an O vacancy near the interface of HfO2/SiO2 on Si(001) (model 2), 0.5 Å into the Si from interface 1, the upper (001) face of Si against SiO2, total charge 0, reaction: Si-Si + H2O → Si-OH + H-Si / r2SCAN (remark: one path at one site in one model; not checked against measurements) / forward barrier: 1.41 eV / reverse barrier: 1.68 eV / reaction energy (final less initial state): -0.27 eV